DFT results

Crystal  Symmetry  System  Method  Remark  E_f [eV]
trigonal NaIrS2  P-3m1, #164  neutral lithium interstitial, 36-atom supercell, referenced to the pure elements  DFT-r2SCAN  -  0.85
TiSn4S5Se5  -  neutral antisite sulfur on the selenium sublattice (site 5 of 5) in a sheet, 30-atom supercell, referenced to the pure elements  DFT-r2SCAN  -  -0.20
monoclinic Zn2STe  Cm, #8  neutral antisite sulfur on the zinc sublattice (site 2 of 6), 36-atom supercell, referenced to the pure elements  DFT (LDA)  doubtful: it includes the strain energy of another functional's geometry  2.22
tetragonal La2Ir4CuGa3  P-4m2, #115  neutral interstitial copper, 30-atom supercell, referenced to the pure elements  r2SCAN+SOC  doubtful: it includes the strain energy of another functional's geometry  1.44
BaNi2Si  P63/mmc  neutral Ni vacancy, 32-atom cell, from the pure elements  DFT (LDA)  doubtful: it includes the strain energy of another functional's geometry  1.21
tetragonal YNi3Si3  I4/mmm, #139  neutral silicon-site vacancy (4-fold site), 28-atom supercell, referenced to the pure elements  DFT-PBEsol  -  2.57
Nb2WMo  P4/mmm  neutral Nb-on-W antisite, 32-atom cell, from the pure elements  DFT-PBEsol  -  0.04
triclinic In2Ga2Al3Sb7  P1, #1  neutral indium-site vacancy (site 1 of 2), 28-atom supercell, referenced to the pure elements  DFT-r2SCAN  -  2.86
Rb2AsP2  Fmmm  neutral As vacancy, 30-atom cell, from the pure elements  MS1  doubtful: it includes the strain energy of another functional's geometry  1.61
monoclinic Sn2Ge3SeTe4  Cm, #8  neutral tellurium-site vacancy (site 3 of 4), 30-atom supercell, referenced to the pure elements  PET-OMAD-S (machine-learned potential)  doubtful: it includes the strain energy of another functional's geometry  2.01
monoclinic SnHf2MoS8  C2/m, #12  neutral lithium interstitial, 24-atom supercell, referenced to the pure elements  DFT-r2SCAN  -  -2.54
monoclinic SrAgVTe3  P21/m, #11  neutral antisite vanadium on the tellurium sublattice (next to 1 Ag and 2 V), 24-atom supercell, referenced to the pure elements  DFT-HSE06  doubtful: it includes the strain energy of another functional's geometry  1.45
Al4TiGeO10  Amm2  neutral Al vacancy (site 2 of 2), 48-atom cell, from the pure elements  DFT-r2SCAN  -  13.09
cubic CaAg5  F-43m, #216  neutral calcium-site vacancy, 24-atom supercell, Ca-rich conditions  DFT-HSE06  doubtful: it includes the strain energy of another functional's geometry  2.26
Ba2InO3Br  P4/nmm  neutral O vacancy (next to 2 In), 28-atom cell, from the pure elements  r2SCAN+D3(BJ)-ATM  -  4.44
rhombohedral CoPtNiSi3  R3m, #160  neutral antisite platinum on the nickel sublattice, 24-atom supercell, referenced to the pure elements  mBEEF  doubtful: it includes the strain energy of another functional's geometry  -0.48
orthorhombic Ga2Al3P4As  Imm2, #44  neutral aluminum-site vacancy (site 1 of 3), 30-atom supercell, referenced to the pure elements  DFT-PBEsol  -  4.38
In2Al2AsSb3  Pm  neutral In vacancy (next to 4 Sb), 32-atom cell, from the pure elements  r2SCAN+rVV10  -  2.31
Cd7ZnS8  Imm2  neutral Cd vacancy (site 3 of 4), 32-atom cell, from the pure elements  r2SCAN+SOC  doubtful: it includes the strain energy of another functional's geometry  3.22
orthorhombic ZnGa2O4  Imma, #74  neutral zinc-site vacancy, 28-atom supercell, referenced to the pure elements  PET-OMat-S (machine-learned potential)  -  5.16
tetragonal RuRhPt2Al4  P4mm, #99  neutral platinum-site vacancy (next to 8 Al, 5 Pt and 1 Ru), 32-atom supercell, referenced to the pure elements  TM  doubtful: it includes the strain energy of another functional's geometry  2.06
YAgSSe  Cmm2  neutral Y vacancy (next to 4 S and 2 Se), 32-atom cell, from the pure elements  DFT-HSE06  doubtful: it includes the strain energy of another functional's geometry  9.08
orthorhombic Mg3ZnSn2O8  Imm2, #44  neutral interstitial magnesium, 28-atom supercell, referenced to the pure elements  optB88-vdW  doubtful: it includes the strain energy of another functional's geometry  1.54
monoclinic Ag7Cu2  C2/m, #12  neutral silver-site vacancy (site 4 of 4), 27-atom supercell, Cu-rich conditions  DFT-HSE06  doubtful: it includes the strain energy of another functional's geometry  0.90
monoclinic Zr2TaWC4  P2/m, #10  neutral zirconium-site vacancy (site 1 of 2), 32-atom supercell, referenced to the pure elements  DFT-PBEsol  -  5.90
SnSi5  P3m1  neutral Si-on-Sn antisite (site 1 of 2), 36-atom cell, Sn-rich  OFR2  doubtful: it includes the strain energy of another functional's geometry  -0.71
BaAg2InSe4  I-42m  neutral Ba vacancy, 32-atom cell, from the pure elements  DFT-HSE06  doubtful: it includes the strain energy of another functional's geometry  6.76
rhombohedral Ca2HgI4  R-3m, #166  neutral mercury-site vacancy, 28-atom supercell, referenced to the pure elements  DFT (LDA)  doubtful: it includes the strain energy of another functional's geometry  -0.38
ScMo5  Cmmm  neutral Sc-on-Mo antisite (next to 6 Mo and 2 Sc), 36-atom cell, Sc-rich  r2SCAN+SOC  -  0.78
rhombohedral TiCuAl5  R3m, #160  neutral oxygen interstitial, 28-atom supercell, referenced to the pure elements  MS0  doubtful: it includes the strain energy of another functional's geometry  -2.95
rhombohedral MnRuFeAl  R3m, #160  neutral antisite ruthenium on the manganese sublattice, 32-atom supercell, referenced to the pure elements  MACE-MPA-0 (machine-learned potential)  -  1.18
L11 PdAg  R-3m  neutral Pd vacancy, 32-atom cell, Pd-rich  DFT-PBEsol  -  1.60